Calculated properties

- CrAu6Al2 (Fmmm): r2SCAN average Bader volume per Cr atom 10.7 Å^3, average Bader volume per Au atom 20.8 Å^3, average Bader volume per Al atom 6.6 Å^3
- Y5PtSe4 (I4/mmm): r2SCAN average Bader volume per Y atom 15.9 Å^3, average Bader volume per Pt atom 36.1 Å^3, average Bader volume per Se atom 31.6 Å^3
- Hf2ZrIrAu2Ga3 (Amm2): r2SCAN average Bader volume per Hf atom 14.1 Å^3, average Bader volume per Zr atom 14.2 Å^3, average Bader volume per Ir atom 23.2 Å^3, average Bader volume per Au atom 25.6 Å^3, average Bader volume per Ga atom 14.6 Å^3
- Eu3Ga8 (Immm): r2SCAN average Bader volume per Eu atom 21.1 Å^3, average Bader volume per Ga atom 22.2 Å^3